First-principles data

## reaction Ru(cymene)(tmm)* → Ru(CH2C(CH)CH2)(cymene)* + H* on Ru(0001) precovered with 1.9 tmm per nm², 1.59 nm² cell, cymene: p-cymene, tmm: trimethylenemethane
RPBE//rev-vdW-DF2 results
remark: the barrier may be too low, as DFT didn't follow the whole path; the reactant is unbound in this method, so this means little
activation barrier from the adsorbed reactant: 1.75 eV

## cleavage of the Si–O bond by aqueous H₂F₃⁻ in the Si(OSiH₃)₃-OSiH₃ cluster model of SiO₂, 3 further explicit waters, etchant at 1 mol/L, associative path
LC-ωPBE-D3(BJ)/SMD//B3LYP-D4 results
remark: this method missed its lab check
Gibbs energy barrier at 25 °C (largest rise from the reactants or any minimum reached first): 62.0 kJ/mol
log10 of the Eyring rate per bond in s⁻¹ (25 °C, 1 mol/L of etchant): 1.9

## zinc-blende gallium arsenide (space group #216), Zr on the Ga site (Zr_Ga), charge 0, spin 1/2, about D2 symmetry, nucleus: Ga with 4 As at 2.44 to 2.46 Å, 4.05 Å from the atom with the most spin, mean of 4 alike
HSE06 hybrid DFT results
net spin on the atom (in its Voronoi cell): 0.012 electrons
net s spin on the atom (in its PAW sphere): 0.007 electrons
net p spin on the atom (in its PAW sphere): 0.005 electrons

## initially pristine α-Al₂O₃(1-102) with HF adsorbed at 12.3 nm⁻², reaction HF(g) → HF(surface, split or whole), 1.22 nm² cell
r2SCAN+rVV10 results
remark: not checked against measurements; a rebuilt layer, which a real surface needn't reach
mean reaction energy (from zero up to this coverage): -1.79 eV
mean reaction energy (from 8.2 per nm² up to this coverage): -0.88 eV

## gaseous CoCp(NCMe), name: (acetonitrile)(cyclopentadienyl)cobalt
ωB97M-V//ωB97X-D3(BJ) results
remark: a ground state's spin is unsure
ground-state spin multiplicity: 3

## amorphous 4:1:1 indium-gallium-zinc oxide, Ga atom (bonded to 4 O; 3.88 Å from the defect) at interstitial H (charge -1; as a hydroxyl; nearest metals Zn at 2.4 Å, In at 2.6 Å, In at 2.7 Å, In at 3.0 Å and In at 3.3 Å)
HSE06 on r2SCAN geometries results
remark: such values missed their lab check; a learned potential made the glass; metals trap two of the electrons, and in HSE06 such forms are almost never as stable as charge +1; includes a lasting rearrangement of the glass
quadrupole coupling C_Q of ⁷¹Ga: 37.2 MHz

## N adsorbed on clean W(110), coverage 7.1 nm⁻², 0.85 nm² cell
rev-vdW-DF2//r2SCAN+rVV10 results
remark: r2SCAN+rVV10 missed its lab check on level shifts
work function: 5.48 eV
change in work function from the unmodified surface: 0.48 eV

## InAl₃P₄ (space group #215), Bi on the P site (Bi_P), an ordered alloy, with the pure elements as reservoirs
rev-vdW-DF2 with HSE06 band edges results
remark: not checked against measurements
formation energy with Fermi level in mid gap: 1.97 eV
most stable charge with Fermi level in mid gap: 0.00 e

## clean MgO(100) slab, F atom (bonded to Xe, and to Mg of the surface) of intact adsorbed XeF2, coverage 0.71 per nm²
r2SCAN+rVV10 results
remark: at best metastable, as a reacted form is lower
bond length F-Xe: 2.04 Å
bond length F-Mg (to the surface): 2.13 Å
height above the adsorbate-free surface's top heavy atom: 2.2 Å

## amorphous 1:3:2 indium-gallium-zinc oxide, defect-free
LAK ΔSCF on r2SCAN geometries results
remark: such values missed their lab check; a learned potential made the glass
change in the mean binding-energy difference O 1s less Ga 2p (relative to crystalline β-Ga2O3, mean over 8 quenched samples): -0.15 eV
change in the mean binding-energy difference O 1s less Ga 2p (relative to crystalline β-Ga2O3, lowest of 8 quenched samples): -0.27 eV
change in the mean binding-energy difference O 1s less Ga 2p (relative to crystalline β-Ga2O3, highest of 8 quenched samples): -0.06 eV
scatter (1σ) of the change in the mean binding-energy difference O 1s less Ga 2p (over 8 quenched samples): 0.07 eV
change in the mean binding-energy difference O 1s less In 3d (relative to crystalline In2O3, mean over 8 quenched samples): 0.27 eV
change in the mean binding-energy difference O 1s less In 3d (relative to crystalline In2O3, lowest of 8 quenched samples): 0.04 eV

## zinc-blende cadmium telluride (space group #216), Re on the Cd site (Re_Cd), net spin 0 μB at charge +1 and 1 μB at charge 0, in a metastable form at charge 0
DD-r2SCAN results
remark: a lower electronic state was found
mass-weighted displacement ΔQ between the charge states (+1/0): 4.50 amu^½ Å
largest displacement of an atom between the charge states (+1/0): 0.19 Å

## Mo(110)/amorphous SiO₂/Mo(110) with an excess of 1.8 O atoms nm⁻², Si atom (bonded to 3 O at 1.64 to 1.70 Å and 1 N at 1.74 Å; bonded to the added N; 3.0 Å into the amorphous SiO2 from the electrode's outer plane) at N on O's site (1.5 Å outside the electrode's outer plane) in a stack
LAK ΔSCF on r2SCAN geometries results
remark: atoms' shifts narrowly missed their lab check; one small model of the interface; the stack has a lower, rebuilt form; the oxide's binding energies are probably too high
core-level Si 2p binding energy (from the Fermi level, calibrated to one measured line): 102.70 eV

## zinc-blende SiGe (space group F-43m), Ag on Si's site, an ordered alloy, net spin 1 μB at charge 0 and 2 μB at charge -1
HSE06 hybrid DFT results
remark: the spin is unsure; such values missed their lab check
relaxation energy (charge 0, from the geometry of charge -1): 0.08 eV
Huang Rhys factor (charge 0, from the geometry of charge -1): 5.9
effective phonon energy (charge 0, along the 0/-1 configuration coordinate): 14 meV
relaxation energy (charge -1, from the geometry of charge 0): 0.09 eV
Huang Rhys factor (charge -1, from the geometry of charge 0): 6.0
effective phonon energy (charge -1, along the 0/-1 configuration coordinate): 15 meV

## gaseous Hf(NMe2)3(OSiH3), name: tris(dimethylamido)(siloxo)hafnium
binary-encounter-Bethe (BEB) theory on Hartree-Fock orbitals with an ωB97M-V threshold results
remark: not checked against measurements
electron-impact ionization rate coefficient (Maxwellian electrons, kT = 2 eV): 1.2e-15 m³/s
electron-impact ionization rate coefficient (Maxwellian electrons, kT = 3 eV): 7.5e-15 m³/s
electron-impact ionization rate coefficient (Maxwellian electrons, kT = 5 eV): 4.4e-14 m³/s
electron-impact ionization rate coefficient (Maxwellian electrons, kT = 10 eV): 2.2e-13 m³/s

## a-InGaZnO₄ (cooling rate 3 K/ps), O atom (neighbours Ga at 1.87 Å (which has 4 O), Ga at 1.88 Å (4 O), In at 2.21 Å (5 O)), defect-free, quenched sample 6
HSE06 ΔSCF on r2SCAN geometries results
remark: not checked against measurements; a learned potential made the glass
core-level O 1s binding-energy shift (relative to its element's mean in the defect-free film): 0.13 eV

## adsorbed Na monomer on ML 1T-ZrS₂
r2SCAN+rVV10 results
remark: may depend on the cell and k-mesh
distance to the nearest S atom (at the easiest hop's saddle): 2.68 Å
height above the clean surface's outermost atom (at the easiest hop's saddle): 1.91 Å
Bader charge (at the easiest hop's saddle): 0.91 e
magnitude of its Hirshfeld spin moment (at the easiest hop's saddle): 0.00 μB